First-principles data

pristine (100) surface of TiN, reaction MoO2Cl2 → MoO2Cl* + Cl* at a full inhibitor layer of acetylacetone (enol) (bound by Hacac → C5H7O2* + ½ H2; 3.4 per nm²), less one molecule per cell,, in-plane cell area 1.78 nm², pressure of the gas 10 Pa / transition-state theory on rev-vdW-DF2//r²SCAN+rVV10 (remark: not checked against measurements; from a constrained structure, not a true saddle; its electronic state is in doubt; the rate leaves out the wait in a deeper state, so may be far too fast; the top may be a constrained point on the way into the layer; with estimated vibrations) / log10 of the back-reaction rate constant in s⁻¹ at 400 °C -3.2 / log10 of the probability of reaction per gas-surface collision at 400 °C -1.1
bare tungsten(110), reaction C2H5S* → C2H5* + S* at a full inhibitor layer of ethanethiol (bound by EtSH → C2H5S* + ½ H2; 6.1 per nm²), 1.48 nm² supercell / transition-state theory on optB88-vdW//r²SCAN+rVV10 (remark: r2SCAN+rVV10 missed its lab check on layers' densities and losses; other bonds change too; the products may lie far above their lowest places) / log10 of the back-reaction rate constant in s⁻¹ at 250 °C 5.0
amorphous Si3N4 film surface with NH2 and NH site densities of 4.3 and 4.3 nm⁻², respectively, reaction NH2* + FC6H4NH2 → C6H5FN* + NH3, in-plane cell area 1.16 nm², pressure of the gas 10 Pa / transition-state theory on optB88-vdW//r²SCAN+rVV10 (remark: r2SCAN+rVV10 missed its lab check on sticking probabilities; its edge-sharing tetrahedra may be unusually reactive; one patch of a glass that a learned potential made; the slab has a lower form; with estimated vibrations) / log10 of the back-reaction rate constant in s⁻¹ at 250 °C -3.0 / log10 of the probability of reaction per gas-surface collision at 250 °C -13.4
bare molybdenum(110), reaction MoOCl4 → MoOCl4* (between the inhibitors) at a full inhibitor layer of butanal (bound by butanal → C4H7O* + ½ H2; 5.9 per nm²), less one molecule per cell,, in-plane cell area 1.54 nm², pressure of the gas 10 Pa / transition-state theory on r²SCAN+rVV10 (remark: not checked against measurements; from a constrained structure, not a true saddle; other bonds change too; the top may be a constrained point on the way into the layer; with estimated vibrations) / log10 of the back-reaction rate constant in s⁻¹ at 400 °C 1.9
amorphous HfO2 with 6.7 OH/nm², reaction O-H* + Hf(MeCp)2Me2 → O-Hf(MeCp)2Me* + CH4 (Hf(MeCp)2Me2 = dimethylbis(methylcyclopentadienyl)hafnium), in-plane cell area 1.19 nm², pressure of the gas 10 Pa / transition-state theory on HSE06-D3(BJ)//r²SCAN+rVV10 (remark: r2SCAN+rVV10 missed its lab check on sticking probabilities; a higher saddle may lie on the way; an approximate top, which may be no true saddle; one patch of a glass that a learned potential made) / log10 of the back-reaction rate constant in s⁻¹ at 250 °C -10.9 / log10 of the probability of reaction per gas-surface collision at 250 °C -1.5
methylated amorphous SiO2 (a model of SiOCH), with 2.8 Si-CH3 and 1.4 OH per nm², carrying the product of O-H* + RuCpEt(CO)2 → O-RuEt(CO)2* + CpH, reaction RuEt(CO)2* + H2 → RuH(CO)2* + C2H6, 1.45 nm² cell, gas at 10 Pa / transition-state theory on optB88-vdW//r²SCAN+rVV10 (remark: not checked against measurements; one patch of a glass that a learned potential made; the slab may have a lower form) / log10 of the back-reaction rate constant in s⁻¹ at 250 °C 4.0 / log10 of the probability of reaction per gas-surface collision at 250 °C -5.0
native copper oxide modeled as Cu2O(100) with 5.6 bridging OH nm⁻², reaction C4H9S* + H2 → BuSH + H* at a full inhibitor layer of butanethiol (bound by BuSH + OH* → C4H9S* + H2O; 5.6 per nm²), in-plane cell area 1.43 nm², pressure of the gas 10 Pa / transition-state theory on ωB97M-V//r²SCAN+rVV10 (remark: r2SCAN+rVV10 missed its lab check on layers' densities and losses; a higher saddle may lie on the way) / log10 of the back-reaction rate constant in s⁻¹ at 250 °C 6.0 / log10 of the probability of reaction per gas-surface collision at 250 °C -22.3
bare ruthenium(0001), reaction RuCp2 → C10H9Ru* + H* (by C-H scission; RuCp2 = bis(cyclopentadienyl)ruthenium), in-plane cell area 1.01 nm², pressure of the gas 10 Pa / transition-state theory on optB88-vdW//r²SCAN+rVV10 (remark: r2SCAN+rVV10 missed its lab check on sticking probabilities; a higher saddle may lie on the way) / log10 of the back-reaction rate constant in s⁻¹ at 250 °C 7.9 / log10 of the probability of reaction per gas-surface collision at 250 °C 0.0
bare Cu(111), reaction [C2H4S]H* + RuO4 → [C2H4S]ORuO2(OH)* at a full inhibitor layer of ethanethiol (bound by EtSH → C2H5S* + ½ H2; 6.1 per nm²), 1.48 nm² cell, gas at 10 Pa / transition-state theory on optB88-vdW//r²SCAN+rVV10 (remark: not checked against measurements; a product has no bond to the surface, and might desorb; each molecule is taken to wait as the bound ion; other bonds change too; with estimated vibrations) / log10 of the back-reaction rate constant in s⁻¹ at 250 °C -2.7
bare cobalt(0001), reaction CoCp2 → C10H9Co* + H* (by C-H scission; CoCp2 = bis(cyclopentadienyl)cobalt) at a full inhibitor layer of acetylacetone (enol) (bound by Hacac → C5H7O2* + ½ H2; 2.7 per nm²), in-plane cell area 1.47 nm², pressure of the gas 10 Pa / transition-state theory on rev-vdW-DF2//r²SCAN+rVV10 (remark: not checked against measurements; its electronic state is in doubt; the inhibitors move aside, over an unknown barrier; with estimated vibrations) / log10 of the back-reaction rate constant in s⁻¹ at 250 °C -2.5
amorphous Al2O3 with 7.2 OH per nm², reaction O-H* + Mo(PhEt)2 → O-Mo(PhEt)(PhEt·H)* (Mo(PhEt)2 = bis(ethylbenzene)molybdenum) at a full inhibitor layer of (dimethylamino)trimethylsilane (bound by SiMe3(NMe2) + H* → SiC3H9* + C2H7N; 2.7 per nm²), less one molecule per cell,, 1.11 nm² cell, gas at 10 Pa / transition-state theory on rev-vdW-DF2//r²SCAN+rVV10 (remark: not checked against measurements; one patch of a glass that a learned potential made; the slab has a lower form; with estimated vibrations) / log10 of the back-reaction rate constant in s⁻¹ at 250 °C 10.1
hydroxylated (-111) surface of monoclinic ZrO2, with 4.5 bridging OH groups per nm², reaction Hf(NO3)4 → Hf(NO3)3* + NO3*, in-plane cell area 1.33 nm², pressure of the gas 10 Pa / transition-state theory on ωB97M-V//r²SCAN+rVV10 (remark: r2SCAN+rVV10 missed its lab check on sticking probabilities; a higher saddle may lie on the way) / log10 of the back-reaction rate constant in s⁻¹ at 250 °C 7.4